crystal & space group & theory & real part of the dielectric function at 633 nm & ε$_2$ at 633 nm \\
\hline
LaMnRuC2 & I-4m2 & DFT-r2SCAN & 2.2 & 19 \\
orthorhombic HfZr$_2$IrCu$_2$Al$_3$ & No. 38 & DFT-r2SCAN & 1.3 & 22 \\